oxidation of the Ge–Si bond in the SiGe cluster model GeH(GeH3)(SiH3)-SiH3 by H2O2 in aqueous solution, 3 further explicit waters, etchant at 1 mol/L, an alternative to the lowest path found, one-step oxidation | r2SCAN-D4/SMD//B3LYP-D4 (remark: this method missed its lab check; ωB97M-V's barriers for Ge and SiGe are far above those from measured etch rates) | overall free-energy barrier ΔG‡ (25 °C, largest climb from the reactants or any earlier minimum): 84.1 kJ/mol
the aqueous cleavage of the Si-O bond of Si(CH3)3-OSiH3 (a cluster model of a low-k organosilicate) by water (helped by H2PO4⁻), 3 further explicit waters, etchant at 1 mol/L, direct path with no adduct | LC-ωPBE-D3(BJ)/SMD//B3LYP-D4 (remark: this method missed its lab check) | overall free-energy barrier ΔG‡ (25 °C, largest climb from the reactants or any earlier minimum): 126.7 kJ/mol | log10 of the pseudo-first-order Eyring rate constant per bond in s⁻¹ at 25 °C and 1 mol/L etchant: -9.4
hydrolysis of the Si-Si bond in Si(SiH3)(OH)2-SiH3 (a cluster model of silicon) in aqueous solution, 3 further explicit waters, in pure water, an alternative to the lowest path found, associative path | r2SCAN-D4/SMD//B3LYP-D4 (remark: this method missed its lab check) | overall free-energy barrier ΔG‡ (25 °C, largest climb from the reactants or any earlier minimum): 83.5 kJ/mol
the aqueous cleavage of the W-O bond of WO2(OH)-OWO2OH (a cluster model of WO3) by OH⁻, 4 further explicit waters, etchant at 1 mol/L, hydrolysis | r2SCAN-D4/SMD//B3LYP-D4 (remark: this method missed its lab check; the metal has fewer neighbors than in many solids, so may react far more easily than its film; the metal may hold too few waters; ωB97M-V's barriers on metals are below measured ones; forms with a further bridge, which can be much lower, were left out) | overall free-energy barrier ΔG‡ (25 °C, largest climb from the reactants or any earlier minimum): 40.7 kJ/mol | log10 of the pseudo-first-order Eyring rate constant per bond in s⁻¹ at 25 °C and 1 mol/L etchant: 5.7
the aqueous cleavage of the Si-N bond of Si(NH2)3-NH2 (a cluster model of silicon nitride) by two HF, 3 further explicit waters, etchant at 1 mol/L, its parts already together, associative path | DLPNO-CCSD(T)/CBS//B3LYP-D4 plus ωB97M-V/SMD solvation (remark: this method missed its lab check; ωB97M-V's Si-N barriers are far below those from measured etch rates) | overall free-energy barrier ΔG‡ (25 °C, largest climb from the reactants or any earlier minimum): 44.1 kJ/mol | log10 of the per-bond transition state theory rate in s⁻¹ at 25 °C with 1 M preformed etchant complex: 5.1
aqueous cleavage of the Si-H bond of Si(NH2)3-H (a cluster model of hydrogen-rich nitride or polysilazane) by OH⁻, 3 further explicit waters, etchant at 1 mol/L, associative path | PBE0-D3(BJ)/SMD//B3LYP-D4 (remark: this method missed its lab check) | overall free-energy barrier ΔG‡ (25 °C, largest climb from the reactants or any earlier minimum): 62.5 kJ/mol | log10 of the pseudo-first-order Eyring rate constant per bond in s⁻¹ at 25 °C and 1 mol/L etchant: 1.8
the aqueous cleavage of the Si-Br bond of SiH3-Br by HF2⁻, 3 further explicit waters, etchant at 1 mol/L, associative path | PBE0-D3(BJ)/SMD//B3LYP-D4 (remark: this method missed its lab check; rough, as its top isn't a saddle) | overall free-energy barrier ΔG‡ (25 °C, largest climb from the reactants or any earlier minimum): 29.7 kJ/mol | log10 of the pseudo-first-order Eyring rate constant per bond in s⁻¹ at 25 °C and 1 mol/L etchant: 7.6
reaction of Si(OCH3)2(CH2CH2CH3)-OCH3 with the OH⁻ ion in water that breaks the Si-O bond, 3 further explicit waters, etchant at 1 mol/L, associative path | r2SCAN-D4/SMD//B3LYP-D4 (remark: this method missed its lab check) | overall free-energy barrier ΔG‡ (25 °C, largest climb from the reactants or any earlier minimum): 78.0 kJ/mol | log10 of the pseudo-first-order Eyring rate constant per bond in s⁻¹ at 25 °C and 1 mol/L etchant: -0.9
solution-phase oxidation by HO2⁻ of the Si–Si linkage in SiH2(OH)–Si(OH)3 (a cluster mimicking silicon, with water as solvent), 3 further explicit waters, etchant at 1 mol/L, an alternative to the lowest path found, multistep oxidation | r2SCAN-D4/SMD//B3LYP-D4 (remark: this method missed its lab check) | overall free-energy barrier ΔG‡ (25 °C, largest climb from the reactants or any earlier minimum): 33.4 kJ/mol
aqueous cleavage of the Si-O bond of Si(OH)2F-OSiH3 (a cluster model of SiO2) by water (helped by NH4⁺), 3 further explicit waters, etchant at 1 mol/L, associative path | PBE0-D3(BJ)/SMD//B3LYP-D4 (remark: this method missed its lab check) | overall free-energy barrier ΔG‡ (25 °C, largest climb from the reactants or any earlier minimum): 60.0 kJ/mol | log10 of the pseudo-first-order Eyring rate constant per bond in s⁻¹ at 25 °C and 1 mol/L etchant: 2.3
aqueous oxidation of the Si-H bond of Si(OSiH3)3-H (a cluster model of silicon's native oxide) by H2O2 with NH3, 3 further explicit waters, etchant at 1 mol/L, its parts already together, multistep oxidation | r2SCAN-D4/SMD//B3LYP-D4 (remark: this method missed its lab check) | overall free-energy barrier ΔG‡ (25 °C, largest climb from the reactants or any earlier minimum): 59.7 kJ/mol | log10 of the per-bond transition state theory rate in s⁻¹ at 25 °C with 1 M preformed etchant complex: 2.3
wet-etch step in which HF and H3O⁺ in water jointly break the Ge-O bond of the GeO2 cluster model Ge(OH)F2-OGe(OH)3, 3 further explicit waters, etchant at 1 mol/L, its parts already together, associative path | ωB97M-V/C-PCM//B3LYP-D4 (remark: this method missed its lab check) | Δ‡G at 25 °C (greatest increase from the reactants or any preceding local minimum, counting those off the path): 56.2 kJ/mol | log10 of the per-bond transition state theory rate in s⁻¹ at 25 °C with 1 M preformed etchant complex: 2.9